| Formula | Space group | Functional | Remark | ΔE_mix vs. Pnma AuAl and Pnma PdAl [meV atom⁻¹] |
|---|---|---|---|---|
| Pd7AuAl8 | Cm | PBEsol | doubtful: the cell and its end members may not have kept one structure | -6.563 |